Calculated properties

formula & space group & system & method & remark & result \\
\hline
SiGe5N8 & Pm & +0.75% uniaxial strain along [001] & PET-OMAD-S (machine-learned potential) & - & E$_{strain}$ 0.437 meV atom⁻¹; axial stress under uniaxial loading (tensile positive) 1.606 GPa \\
tetragonal ordered InAs$_{0.5}$P$_{0.5}$ & P-4m2 & -1.2% (001) biaxial strain & GFN1-xTB (tight binding) & without LO-TO splitting & highest optical phonon frequency at Γ 331 cm^-1 \\
rhombohedral Bi$_5$Sb$_3$ & R3m & uniaxial strain ∥ [11-20]: +1.6% & PBE & - & E$_{strain}$ 1.313 meV atom⁻¹; axial stress under uniaxial loading (tensile positive) 0.806 GPa \\
trigonal MoN$_4$TaW$_2$ & P-3m1 & -0.8% (0001) biaxial strain & r2SCAN & - & strain along the (0001) plane normal 0.474 % \\
monoclinic TaW$_4$ & C2/m & - & PBE & - & density of states N(E) averaged over approximately E$_F$ ± 0.2 eV 0.377 states/eV per atom \\
tetragonal ordered GaP$_{0.4}$As$_{0.4}$Sb$_{0.2}$ & I-4m2 & - & PBEsol & - & B$_0$ 70 GPa \\
BaAl2ZrO6 & R32 & - & LDA & without LO-TO splitting & highest optical phonon frequency at Γ 768 cm^-1 \\
tetragonal Hg$_3$SSe$_2$ & I-4m2 & - & PBEsol & without LO-TO splitting & highest optical phonon frequency at Γ 230 cm^-1 \\